Computed values

At the PBEsol level, SiO2: α-quartz with 1 F, 1 N and 3 H added, in charge state −1, structure bd85aa shows an E_rel (start = 0) of 0.26 eV.
According to r2SCAN, Si: the Si(001) surface with 1 B, 4 P and 1 H added, structure 01337e has an E_rel (start = 0) of -0.62 eV.
According to PBEsol, the defect complex in monoclinic HfO₂ obtained by removing 2 O and introducing 2 C and 2 F (structure 107613) has an E_rel (start = 0) of -0.32 eV.
According to r2SCAN, AlN: AlN with 1 C and 2 O added, and 2 N removed, in charge state −2, structure 9422a0 has an E_rel (start = 0) of -2.10 eV.
At the r2SCAN level, Ge: germanium with 2 C added and 3 Ge removed, structure e70e41 shows an E_rel (start = 0) of -0.67 eV.
According to PBEsol, Al2O3: the α-Al2O3(0001) surface with 2 F, 2 O and 2 H added, structure e4a5ef has an E_rel (start = 0) of -0.51 eV.
At the PBEsol level, SiC: 4H-SiC with 2 C and 1 O added, and 1 Si removed, structure 88cb76 shows an E_rel (start = 0) of -0.25 eV.
At the r2SCAN level, TiN: the TiN(001) surface with 1 Hf, 1 N and 2 H added, structure a74be2 shows an E_rel (start = 0) of -0.43 eV.
At the PBEsol level, MgO: MgO with 2 B, 1 C and 2 O added, and 2 Mg removed, structure 8e2661 shows an E_rel (start = 0) of 0.68 eV.
At the PBEsol level, MoSe2: monolayer MoSe2 with 1 F, 1 Mo and 1 O added, and 1 Se removed, structure 8ea8a0 shows an E_rel (start = 0) of -0.47 eV.
According to r2SCAN, GaN: GaN with 1 Si added and 2 Ga removed, in charge state −2, structure 202a41 has an E_rel (start = 0) of -0.57 eV.
According to PBEsol, Ru: the Ru(0001) surface with 4 N added, structure 8d91a5 has an E_rel (start = 0) of -2.42 eV.
At the PBEsol level, In2O3: In2O3 with 2 Ga, 1 O and 1 Si added, and 3 In removed, in charge state −1, structure 408c95 shows an E_rel (start = 0) of -0.31 eV.
At the PBEsol level, MoS2: monolayer MoS2 with 2 Ni and 1 Re added, and 1 Mo and 1 S removed, structure 6a08ad shows an E_rel (start = 0) of 0.02 eV.